Compound & Space group & Case & Functional & Remark & Result & experiment \\
\hline
cinnabar mercury telluride & P3$_{1}$21, #152 & (10$\bar{1}$0)-oriented surface, 14.3 Å film & HSE06@PBE & - & calculated band gap 0.82 eV & bulk HgTe (phase not stated): band gap 0.0 eV (zero-gap material) \\
trigonal MnNbBr$_{6}$ & P$\bar{3}$1m, #162 & substitutional sulfur impurity at the bromine site (S$_\text{Br}$), 5.56% S & rev-vdW-DF2 & - & density of states within about 0.4 eV of the Fermi level 0.312 states/eV per atom; spin polarisation near the Fermi level 5.26 %; net spin moment of the cell 13 μB; largest spin moment on one atom 4.189 μB & - \\
hexagonal InGaO$_{3}$ & - & substitutional tin impurity at the indium site (Sn$_\text{In}$), 1 in 6 & MACE-MPA-0 (machine-learned potential) & - & substitution energy 0.15 eV & - \\
rhombohedral InAlS$_{3}$ & R3c, #161 & - & DFT (PBEsol) & - & volume 19.3 Å³/atom & - \\
orthorhombic CsYHgSe$_{3}$ & Cmcm, #63 & (110)-oriented surface, 12.2 Å film & DFT (r2SCAN) & - & electron affinity 3.03 eV & - \\
trigonal Ge$_{11}$Si & P3m1, #156 & neutral vacant germanium site (Va$_\text{Ge}$) (site 5 of 11), 48-atom cell, Si-rich & PET-OMat-S (machine-learned potential) & - & defect formation energy 2.44 eV & - \\
rhombohedral ordered In$_{0.5}$Ga$_{0.5}$Se & R3m, #160 & - & PBE+D3(BJ) & - & hole mass (harmonic mean over directions) 0.129 m_e & - \\
willemite-II silicon nitride & I$\bar{4}$3d, #220 & neutral native nitrogen interstitial (N$_\text{i}$), 28-atom cell, N-rich & DFT (PBEsol) & doubtful: it includes the strain energy of another functional's geometry & defect formation energy 4.32 eV & - \\